Crystal & Space group & System & expt. & Theory & Remark & Result \\
\hline
rhombohedral MoS2 & - & +2.4% shear strain between [1-100] and [0001] & - & DFT (LDA) & - & lowest ω_opt(Γ) (< 0 if imaginary) 290.3 cm^-1 \\
tetragonal EuCo2Ge2 & I4/mmm & - & - & DFT (r2SCAN) & - & net spin moment 1.4 μB/atom \\
orthorhombic TaV2C2 & Immm & - & - & DFT (LDA) & - & atomic volume 11 Å³ per atom \\
Mo2Ni & I4/mcm & - & - & BEEF-vdW & - & lowest ω_opt(Γ) (< 0 if imaginary) 126.2 cm^-1 \\
orthorhombic CsKAuAs & Ama2 & - & - & DFT (r2SCAN) & - & E_f -0.6 eV/atom \\
tetragonal RbNaMg2P2 & P4mm & - & - & BEEF-vdW & - & elastic modulus C33 32.75 GPa; elastic modulus C44 7.50 GPa; isotropic Poisson ratio (VRH) 0.266; longitudinal wave velocity of the polycrystalline aggregate 4.442 km/s; polycrystalline shear wave velocity 2.508 km/s; θ_D from the mean sound velocity 281.2 K \\
monoclinic GaIn3As2PSb & Cm & - & - & DFT (r2SCAN) & - & lowest ω_opt(Γ) (< 0 if imaginary) 52.08 cm^-1 \\
monoclinic HgGa2Se2Te2 & C2 & - & - & DFT (LDA) & - & computed E_g 0.6 eV \\
monoclinic CsHBrI & Pm & - & - & MS0 & doubtful: it relaxed to a cell whose proportions differ from the given one's by over 8% & computed smallest valence-to-conduction band gap at the same k-point 4.427 eV \\
Ga4NP2As & Cm & - & - & hybrid DFT (HSE06) & - & computed smallest valence-to-conduction band gap at the same k-point 0.457 eV \\
orthorhombic HfO2 & Pmn2_1 & +1.12% shear strain between [100] and [010] & - & DFT (LDA) & - & E_strain 0.438 meV/atom; σ_shear 1.161 GPa \\
monoclinic Sr2CuIn3 & Cm & on the lattice of Sr2AuIn3 & - & hybrid DFT (HSE06) & - & N(E) within ~0.2 eV of E_F 0.415 states/eV per atom \\
trigonal InSiS3 & P-31m & - & - & SevenNet-l3i5+D3(BJ) (machine-learned potential) & - & atomic volume 22 Å³ per atom \\
tetragonal Ru3PtGeSi3 & P4mm & - & - & r²SCAN+SOC & - & N(E) within ~0.2 eV of E_F 0.374 states/eV per atom \\
Ca3SiO & Imma & +2% biaxial strain in the (001) plane & - & PET-MAD-S 1.6 (machine-learned potential) & - & E_strain 7.335 meV/atom; ⟨σ_∥⟩ (tension positive) 2.723 GPa \\
tetragonal CsLiMnTe2 & I-4m2 & +0.8% biaxial strain in the (001) plane & - & DFT-PBEsol & not the ground state & lowest ω_opt(Γ) (< 0 if imaginary) 51.68 cm^-1 \\
orthorhombic Ti6HfNb2In3 & Cmmm & - & - & PBEsol+DMFT & - & largest screened d-shell local moment in the paramagnetic phase 0.196 Bohr magnetons; maximum instantaneous local moment of a d shell 1.739 Bohr magnetons; quasi-particle mass in units of the bare band mass 1.160 \\
monoclinic Pb2Cd2S3Te & Pm & +4.5% uniaxial strain along [010] & - & hybrid DFT (HSE06) & - & atomic volume 31 Å³ per atom \\
cubic YScAl4 & F-43m & - & - & WC & - & N(E) within ~0.2 eV of E_F 0.636 states/eV per atom \\
tetragonal Mg2SnGeAs4 & I-4 & - & - & M06-2X & - & computed E_g 3.6 eV \\
SrHg2Ge2 & I4/mmm & on the lattice of SrHg2In2 & - & rev-vdW-DF2 & - & N(E) within ~0.2 eV of E_F 0.347 states/eV per atom \\
hexagonal BaZnGe & P6_3/mmc & on the lattice of CaZnGe & - & hybrid DFT (HSE06) & - & computed E_g 0.0 eV \\
orthorhombic InGaAl2Sb4 & Pmm2 & - & - & rev-vdW-DF2 & doubtful: it includes the strain energy of another functional's geometry & E_f -0.1 eV/atom \\
cubic ZrIrCoAl & F-43m & +2.4% biaxial strain in the (001) plane, other dimensions held & - & DFT (r2SCAN) & without LO-TO splitting & maximum zone-center phonon frequency (no LO-TO splitting) 273 cm^-1 \\
orthorhombic Ti3Ta6Mo2W & Immm & - & - & SOGGA & - & N(E) within ~0.4 eV of E_F 1.168 states/eV per atom \\
trigonal Fe3As2 & P-3m1 & on the lattice of Ru3As2 & - & PBEsol+DMFT & - & computed E_g 0.0 eV \\
Ga3PAsSb & Imm2 & - & - & DFT-PBEsol & - & shear modulus (VRH average) 40.25 GPa; Hill Young's modulus E_H 100.5 GPa; isotropic Poisson ratio (VRH) 0.248; Vickers hardness predicted by an empirical model 6.077 GPa; longitudinal wave velocity of the polycrystalline aggregate 4.842 km/s \\
cubic TiTaMnNi & F-43m & - & - & hybrid DFT (HSE06) & doubtful: a missing or small moment may come from starting with too little spin, or none & N(E) within ~0.2 eV of E_F 0.851 states/eV per atom; average Fermi velocity 3.457 10⁵ m/s; shear modulus (VRH average) 71.26 GPa; Hill Young's modulus E_H 192.5 GPa; elastic modulus C11 289.9 GPa; elastic modulus C12 177.3 GPa \\
SnTe & R3m & - & SnTe (cubic, Fm-3m): bulk modulus = 43.5 GPa (300 K) & DFT-PBEsol & - & K_0 45 GPa \\
monoclinic InAl2NAs2 & Cm & at 8 GPa & - & DFT-PBEsol & - & N(E) within ~0.2 eV of E_F 0.106 states/eV per atom \\
orthorhombic SrZnOTe & Cmc2_1 & - & - & DFT-PBEsol & - & one-third of the trace of the high-frequency dielectric tensor 5.993; polarization-averaged long-wavelength refractive index 2.448 \\
monoclinic LuAlBr6 & C2 & - & - & PET-OMat-S+D3(BJ) (machine-learned potential) & - & K_0 16 GPa \\